{"formula": "PdAu7", "sg": "Fm-3m", "case": "Ag substituting for Au (next to 12 Au), 3.57% Ag", "xc": "PBEsol+DMFT", "largest lasting magnetic moment of any d shell in the paramagnetic regime [Bohr magnetons]": 0.015, "instantaneous d-shell moment (maximum over sites) [Bohr magnetons]": 0.600}
{"formula": "Ba2CaRuFe2O9", "sg": "P-3m1", "xc": "HSE06", "net spin moment [μ_B/atom]": 0.80}
{"formula": "(1 1 0) GeSi2 surface", "sg": "#141", "case": "slab thickness 9.6 Å, H-passivated", "xc": "HSE06", "calculated smallest direct gap [eV]": 1.915}
{"formula": "AgCu2", "case": "(11-20) film, parent-cubic {211} orientation, thickness of about 8 Å, with replacement of the outermost silver by rhodium", "xc": "PBEsol", "remark": "doubtful", "density of states N(E) averaged over approximately EF ± 0.2 eV [states/eV per atom]": 0.393}
{"formula": "ordered PtSe1.5Te0.5", "sg": "#12", "xc": "rVV10", "mean atomic volume [Å3/atom]": 22.9}
{"formula": "Ru5Ir", "sg": "P-62m", "xc": "PBEsol", "mean atomic volume [Å3/atom]": 13.4}
{"formula": "(0 1 0) Sr2Zn3O5 surface", "sg": "#71", "case": "4.2 Å thin film", "xc": "vdW-DF3-opt1", "VBM depth below vacuum [eV]": 5.12}
{"formula": "(0 0 1) Ba4PbAt4 surface", "sg": "#12", "case": "10.6 Å thin film", "xc": "WC", "calculated band gap [eV]": 0.67}